Computed values

Calculations on the reaction SiH3CH3* → SiH2CH3* + H* on Si-terminated C54-TiSi2(111) precovered with 17.6 Ti per nm² (1.36 nm² cell) with harmonic transition-state theory on optB88-vdW//rev-vdW-DF2 (remark: the same calculation in rev-vdW-DF2 missed its lab check on clean surfaces' barriers; the program warned about an electronic state; an adsorbed state may be short-lived; it may split as it lands) yield a base-10 logarithm of the forward reaction rate constant in s⁻¹ at 200 °C of 12.9, a base-10 logarithm of the forward reaction rate constant in s⁻¹ at 300 °C of 12.9 and a base-10 logarithm of the forward reaction rate constant in s⁻¹ at 400 °C of 12.9. With harmonic transition-state theory on rev-vdW-DF2, we obtain for the bond-breaking step Ir(CH$_{2}$CHCH$_{2}$)(CO)$_{3}$* → Ir(CH$_{2}$CCH$_{2}$)(CO)$_{3}$* + hydrogen adatom on iridium (211) with a preadsorbed CH$_{2}$CHCH$_{2}$ density of 2.2 nm⁻² (periodic surface cell of 1.82 square nanometres) (remark: this method missed its lab check on clean surfaces' barriers; it may split as it lands; may be too fast, as any rise to the separated fragments isn't counted) a base-10 logarithm of the forward reaction rate constant in s⁻¹ at 200 °C of 10.0, a base-10 logarithm of the forward reaction rate constant in s⁻¹ at 300 °C of 10.4 and a base-10 logarithm of the forward reaction rate constant in s⁻¹ at 400 °C of 10.6. Calculations on the reaction Hf(NH3)Cl4* → Hf(NH3)Cl3* + Cl* on Hf/N-terminated HfN(100) with harmonic transition-state theory on RPBE//rev-vdW-DF2 yield a base-10 logarithm of the forward reaction rate constant in s⁻¹ at 200 °C of 2.8, a base-10 logarithm of the forward reaction rate constant in s⁻¹ at 300 °C of 4.5, a base-10 logarithm of the forward reaction rate constant in s⁻¹ at 400 °C of 5.7 and a log₁₀(k_−1/s⁻¹), reverse step, per site with θ = 1 for each reacting adsorbate, T = 300 °C of 7.7. Calculations on the reaction Ir(C2H4)2(Cp)* → Ir(cyclo[CCHCHCHCH])(C2H4)2* + H* on Si-terminated IrSi(011) (axes b < a < c) with harmonic transition-state theory on optB88-vdW//rev-vdW-DF2 (remark: the same calculation in rev-vdW-DF2 missed its lab check on barriers; the barrier may be far too high, as the path may not begin at the reactant's lowest pose) yield a base-10 logarithm of the forward reaction rate constant in s⁻¹ at 200 °C of 2.8, a base-10 logarithm of the forward reaction rate constant in s⁻¹ at 300 °C of 4.7, a base-10 logarithm of the forward reaction rate constant in s⁻¹ at 400 °C of 6.1 and a log10 of the reaction probability per gas-surface collision at 300 °C of -0.8. With harmonic transition-state theory on RPBE//rev-vdW-DF2, we obtain for the reaction cyclo[CH2CH2CH2CH2CH]* → cyclo[CH2CH2CH2CHCH]* + H* on Al/Cu-terminated η2-CuAl(001) (axes b < c < a) a base-10 logarithm of the forward reaction rate constant in s⁻¹ at 200 °C of 2.1, a base-10 logarithm of the forward reaction rate constant in s⁻¹ at 300 °C of 4.0, a base-10 logarithm of the forward reaction rate constant in s⁻¹ at 400 °C of 5.4 and a log₁₀(k_−1/s⁻¹), reverse step, per site with θ = 1 for each reacting adsorbate, T = 300 °C of 5.8. With harmonic transition-state theory on r²SCAN+rVV10//rev-vdW-DF2, we obtain for the formation of BH$_{2}$* and hfac* from BH$_{2}$OC(CF$_{3}$)(CHC(CF$_{3}$)(O))* on the (100) facet of Rh (hfac: hexafluoroacetylacetonate) (remark: the same calculation in rev-vdW-DF2 missed its lab check on barriers; a lower, chelated state may have been missed) a base-10 logarithm of the forward reaction rate constant in s⁻¹ at 200 °C of 7.0, a base-10 logarithm of the forward reaction rate constant in s⁻¹ at 300 °C of 8.0 and a base-10 logarithm of the forward reaction rate constant in s⁻¹ at 400 °C of 8.8. With harmonic transition-state theory on rev-vdW-DF2, we obtain for the reaction Cu(hfac)(vtms)* → Cu(CF3C(O)CC(CF3)O)(vtms)* + H* on Al-terminated θ-CuAl2(001) precovered with 15.9 Al per nm² (1.83 nm² cell, hfac: hexafluoroacetylacetonate, vtms: vinyltrimethylsilane, SiC5H12) (remark: this method missed its lab check on clean surfaces' barriers; the surface itself rearranges; a bond is so stretched that an adsorbate may be little more than its pieces; an adsorbed state may be short-lived; it may split as it lands; the barrier may be far too high, as the path may not begin at the reactant's lowest pose; may be too fast, as any rise to the separated fragments isn't counted) a base-10 logarithm of the forward reaction rate constant in s⁻¹ at 200 °C of -10.0, a base-10 logarithm of the forward reaction rate constant in s⁻¹ at 300 °C of -5.8 and a base-10 logarithm of the forward reaction rate constant in s⁻¹ at 400 °C of -2.9. With harmonic transition-state theory on r²SCAN+rVV10//rev-vdW-DF2, we obtain for the reaction Ni(dmap)2* → Ni(CH3N(CH3)CHCH(CH3)O)(dmap)* + H* on Ni/Si-terminated NiSi(111) precovered with 7.8 Ni per nm² (1.54 nm² cell, dmap: 1-dimethylamino-2-propoxide) (remark: the same calculation in rev-vdW-DF2 missed its lab check on clean surfaces' barriers; may be too fast, as any rise to the separated fragments isn't counted) a base-10 logarithm of the forward reaction rate constant in s⁻¹ at 200 °C of -1.1, a base-10 logarithm of the forward reaction rate constant in s⁻¹ at 300 °C of 1.4, a base-10 logarithm of the forward reaction rate constant in s⁻¹ at 400 °C of 3.1 and a log10 of the reaction probability per gas-surface collision at 300 °C of 0.0. Calculations on the reaction MoCp2* → Mo(Cp)* + (Cp)* on Mo(321) with harmonic transition-state theory on rev-vdW-DF2 (remark: this method missed its lab check on barriers; an adsorbate's ring lies on the surface, and has nearly left its metal; the barrier may be too low, as DFT didn't follow the whole path) yield a base-10 logarithm of the forward reaction rate constant in s⁻¹ at 200 °C of 10.6, a base-10 logarithm of the forward reaction rate constant in s⁻¹ at 300 °C of 11.0 and a base-10 logarithm of the forward reaction rate constant in s⁻¹ at 400 °C of 11.3. Calculations on the reaction Ni(iPr-amd)* + H* → Ni* + HiPr-amd* on Al-terminated Ni2Al3(10-11) (HiPr-amd: N,N'-diisopropylacetamidine, iPr-amd: N,N'-diisopropylacetamidinate) with harmonic transition-state theory on rev-vdW-DF2 (remark: this method missed its lab check on barriers) yield a log10 k$_{fwd}$ (s⁻¹ per site, unit coverages) at 200 °C of -5.2, a log10 k$_{fwd}$ (s⁻¹ per site, unit coverages) at 300 °C of -2.1, a log10 k$_{fwd}$ (s⁻¹ per site, unit coverages) at 400 °C of 0.2 and a log₁₀(k_−1/s⁻¹), reverse step, per site with θ = 1 for each reacting adsorbate, T = 300 °C of 4.4. Calculations on the reaction Ru(CH2CHCHCH2)(PhEt)* + O* → Ru(PhEt)* + CH2CHCHCH2O* on Ru(10-11) (PhEt: ethylbenzene) with harmonic transition-state theory on r²SCAN+rVV10//rev-vdW-DF2 (remark: the same calculation in rev-vdW-DF2 missed its lab check on barriers; an adsorbate's ring lies on the surface, and has nearly left its metal; the barrier may be far too high, as the path may not begin at the reactant's lowest pose; an earlier saddle may be higher) yield a log10 k$_{fwd}$ (s⁻¹ per site, unit coverages) at 200 °C of -12.5, a log10 k$_{fwd}$ (s⁻¹ per site, unit coverages) at 300 °C of -7.9 and a log10 k$_{fwd}$ (s⁻¹ per site, unit coverages) at 400 °C of -4.7. With harmonic transition-state theory on optB88-vdW//rev-vdW-DF2, we obtain for the reaction Al(CH3)2* + ZrBr4* → Al(CH3)2Br* + ZrBr3* on Al-terminated D023-ZrAl3(110) (remark: the same calculation in rev-vdW-DF2 missed its lab check on barriers) a log10 k$_{fwd}$ (s⁻¹ per site, unit coverages) at 200 °C of 5.9, a log10 k$_{fwd}$ (s⁻¹ per site, unit coverages) at 300 °C of 7.0, a log10 k$_{fwd}$ (s⁻¹ per site, unit coverages) at 400 °C of 7.8 and a log₁₀(k_−1/s⁻¹), reverse step, per site with θ = 1 for each reacting adsorbate, T = 300 °C of 9.7. With harmonic transition-state theory on optB88-vdW//rev-vdW-DF2, we obtain for the reaction NiCp(NO)* → Ni(cyclo[CCHCHCHCH])(NO)* + H* on Si-terminated NiSi2(111) precovered with 7.8 Cl per nm² (periodic surface cell of 1.15 square nanometres) (remark: the same calculation in rev-vdW-DF2 missed its lab check on clean surfaces' barriers; an adsorbed state may be short-lived; the surface itself rearranges; the layer rearranges into a higher form than its reference, and a lower one may exist; may be too fast, as any rise to the separated fragments isn't counted) a base-10 logarithm of the forward reaction rate constant in s⁻¹ at 200 °C of -11.8, a base-10 logarithm of the forward reaction rate constant in s⁻¹ at 300 °C of -7.7 and a base-10 logarithm of the forward reaction rate constant in s⁻¹ at 400 °C of -4.8. Calculations on the elementary step NiCl$_{2}$* + Zn* → NiCl* + ZnCl* on Ni(111) with harmonic transition-state theory on rev-vdW-DF2 (remark: this method missed its lab check on barriers; close to its periodic image, so may depend on the cell's size) yield a log10 k$_{fwd}$ (s⁻¹ per site, unit coverages) at 200 °C of 7.2, a log10 k$_{fwd}$ (s⁻¹ per site, unit coverages) at 300 °C of 8.2, a log10 k$_{fwd}$ (s⁻¹ per site, unit coverages) at 400 °C of 8.9 and a log₁₀(k_−1/s⁻¹), reverse step, per site with θ = 1 for each reacting adsorbate, T = 300 °C of 10.9. Calculations on the reaction Si2Cl6* → 2 SiCl3* on Si-terminated tetragonal MoSi2(112) precovered with 9.7 O per nm² (1.24 nm² cell) with harmonic transition-state theory on rev-vdW-DF2 (remark: this method missed its lab check on clean surfaces' barriers; the surface itself rearranges; the layer rearranges into a lower form than its reference; counts from the reactant's rearranged layer; the top may be too high, as its layer is in a higher form than the reactant's; the search may have missed a lower arrangement of the layer; may include a further rebuilding of the surface; a lower path may have been missed; only an estimate, as no saddle converged; may be too fast, as any rise to the separated fragments isn't counted) yield a base-10 logarithm of the forward reaction rate constant in s⁻¹ at 200 °C of -9.5, a base-10 logarithm of the forward reaction rate constant in s⁻¹ at 300 °C of -5.8 and a base-10 logarithm of the forward reaction rate constant in s⁻¹ at 400 °C of -3.1. Calculations on the reaction AlH3(N(CH3)3)* → AlH2(N(CH3)3)* + H* on Al/Rh-terminated RhAl(110) precovered with 15.8 Al per nm² (1.01 nm² cell) with harmonic transition-state theory on optB88-vdW//rev-vdW-DF2 (remark: the same calculation in rev-vdW-DF2 missed its lab check on clean surfaces' barriers; the surface itself rearranges; an adsorbed state may be short-lived; the barrier may be too high, as the path starts above the reactants' lowest state; may be too fast, as any rise to the separated fragments isn't counted) yield a base-10 logarithm of the forward reaction rate constant in s⁻¹ at 200 °C of 6.7, a base-10 logarithm of the forward reaction rate constant in s⁻¹ at 300 °C of 7.7 and a base-10 logarithm of the forward reaction rate constant in s⁻¹ at 400 °C of 8.5. Calculations on the CoSi$_{2}$(110) surface reaction SiIN(C(CH$_{3}$)(NCH(CH$_{3}$)$_{2}$))(CH(CH$_{3}$)$_{2}$) → iPr-amd + SiI (Co/Si termination, all species adsorbed) (iPr-amd: N,N'-diisopropylacetamidinate) with harmonic transition-state theory on optB88-vdW//rev-vdW-DF2 (remark: the same calculation in rev-vdW-DF2 missed its lab check on barriers; no saddle, as the path falls straight to the products) yield a base-10 logarithm of the forward reaction rate constant in s⁻¹ at 200 °C of 8.4, a base-10 logarithm of the forward reaction rate constant in s⁻¹ at 300 °C of 9.0, a base-10 logarithm of the forward reaction rate constant in s⁻¹ at 400 °C of 9.4 and a log₁₀(k_−1/s⁻¹), reverse step, per site with θ = 1 for each reacting adsorbate, T = 300 °C of 3.8. Calculations on the reaction Ti(CH3)(NH2)Cp2* → Ti(CH3)Cp2* + NH2* on N/Ti-terminated TiN(100) with harmonic transition-state theory on RPBE//rev-vdW-DF2 (remark: the barrier may be too low, as DFT didn't follow the whole path) yield a base-10 logarithm of the forward reaction rate constant in s⁻¹ at 200 °C of 4.5, a base-10 logarithm of the forward reaction rate constant in s⁻¹ at 300 °C of 6.1, a base-10 logarithm of the forward reaction rate constant in s⁻¹ at 400 °C of 7.3 and a log₁₀(k_−1/s⁻¹), reverse step, per site with θ = 1 for each reacting adsorbate, T = 300 °C of 13.1. Calculations on the decomposition of TaI* to Ta* and I* on the (10$\bar{1}$2) surface of TaSi$_{2}$, Si-terminated and precovered with 15.7 Si per nm² (periodic surface cell of 1.53 square nanometres) with harmonic transition-state theory on optB88-vdW//rev-vdW-DF2 (remark: the same calculation in rev-vdW-DF2 missed its lab check on clean surfaces' barriers; the surface itself rearranges; the layer rearranges into a lower form than its reference; counts from the reactant's rearranged layer; the top may be too high, as its layer is in a higher form than the reactant's; the layer is metastable) yield a base-10 logarithm of the forward reaction rate constant in s⁻¹ at 200 °C of 1.9, a base-10 logarithm of the forward reaction rate constant in s⁻¹ at 300 °C of 3.7 and a base-10 logarithm of the forward reaction rate constant in s⁻¹ at 400 °C of 4.9. Calculations on the surface step SiH$_{3}$N(CH$_{3}$)$_{2}$* → N(CH$_{3}$)$_{2}$* + SiH$_{3}$* on Si-terminated tetragonal WSi$_{2}$(112) with a preadsorbed CO coverage of 9.6 nm⁻² (periodic surface cell of 1.24 square nanometres) with harmonic transition-state theory on rev-vdW-DF2 (remark: this method missed its lab check on clean surfaces' barriers; the surface itself rearranges; the layer rearranges into a lower form than its reference; an adsorbed state may be short-lived; the layer has a lower arrangement that the search missed; counts from the reactant's rearranged layer; the top may be too high, as its layer is in a higher form than the reactant's; the search may have missed a lower arrangement of the layer; may include a further rebuilding of the surface; the layer is metastable; may be too fast, as any rise to the separated fragments isn't counted) yield a base-10 logarithm of the forward reaction rate constant in s⁻¹ at 200 °C of -2.5, a base-10 logarithm of the forward reaction rate constant in s⁻¹ at 300 °C of -0.1 and a base-10 logarithm of the forward reaction rate constant in s⁻¹ at 400 °C of 1.6. Calculations on the AlH(CH3)2Cl + RuCl3 → Ru(CH3)Cl3 + AlH(CH3)Cl reaction with all species adsorbed on Al/Ru-terminated RuAl(110) with harmonic transition-state theory on r²SCAN+rVV10//rev-vdW-DF2 (remark: the same calculation in rev-vdW-DF2 missed its lab check on barriers; only an estimate, as no saddle converged; the slab's lower magnetic state isn't used) yield a log10 k$_{fwd}$ (s⁻¹ per site, unit coverages) at 200 °C of 10.6, a log10 k$_{fwd}$ (s⁻¹ per site, unit coverages) at 300 °C of 11.0, a log10 k$_{fwd}$ (s⁻¹ per site, unit coverages) at 400 °C of 11.3 and a log₁₀(k_−1/s⁻¹), reverse step, per site with θ = 1 for each reacting adsorbate, T = 300 °C of 0.9. Calculations on the reaction SiH3CH3* → SiH2CH3* + H* on Si-terminated PtSi(011) (axes b < a < c) precovered with 3.8 CH2CHCH2 per nm² (periodic surface cell of 1.58 square nanometres) with harmonic transition-state theory on r²SCAN+rVV10//rev-vdW-DF2 (remark: the same calculation in rev-vdW-DF2 missed its lab check on clean surfaces' barriers) yield a base-10 logarithm of the forward reaction rate constant in s⁻¹ at 200 °C of 1.8, a base-10 logarithm of the forward reaction rate constant in s⁻¹ at 300 °C of 3.4, a base-10 logarithm of the forward reaction rate constant in s⁻¹ at 400 °C of 4.6, a log₁₀(k_−1/s⁻¹), reverse step, per site with θ = 1 for each reacting adsorbate, T = 300 °C of 1.1 and a log10(reaction probability per collision from the gas) at 300 °C, site blocking by the layer ignored of -8.7. Calculations on SiH$_{3}$Cl* → SiH$_{2}$Cl* + H* on the Si-terminated Mo$_{3}$Si(110) surface with 3.0 CO/nm² preadsorbed (periodic surface cell of 1.35 square nanometres) with harmonic transition-state theory on RPBE//rev-vdW-DF2 yield a base-10 logarithm of the forward reaction rate constant in s⁻¹ at 200 °C of 10.5, a base-10 logarithm of the forward reaction rate constant in s⁻¹ at 300 °C of 11.0, a base-10 logarithm of the forward reaction rate constant in s⁻¹ at 400 °C of 11.4 and a log10(reaction probability per collision from the gas) at 300 °C, site blocking by the layer ignored of -0.1. Calculations on the reaction Ti(CH3CH(CH3)O)4* → Ti(CH3CH(CH2)O)(CH3CH(CH3)O)3* + H* on Si/Ti-terminated Ti5Si3(0001) with harmonic transition-state theory on optB88-vdW//rev-vdW-DF2 (remark: the same calculation in rev-vdW-DF2 missed its lab check on barriers; the program warned about an electronic state) yield a base-10 logarithm of the forward reaction rate constant in s⁻¹ at 200 °C of 4.9, a base-10 logarithm of the forward reaction rate constant in s⁻¹ at 300 °C of 6.2, a base-10 logarithm of the forward reaction rate constant in s⁻¹ at 400 °C of 7.2, a log₁₀(k_−1/s⁻¹), reverse step, per site with θ = 1 for each reacting adsorbate, T = 300 °C of -4.8 and a log10 of the reaction probability per gas-surface collision at 300 °C of 0.0.